| formula | symmetry | case | theory | remark | distance from the In atom to its nearest neighbour, O (charge +3) [Å] | displacement of the In atom from the lattice site (charge +3) [Å] |
|---|---|---|---|---|---|---|
| hexagonal lanthana | P-3m1 | In incorporated on the La sublattice (In_La) | DFT (r2SCAN) | this charge state isn't settled | 2.22 | 0.49 |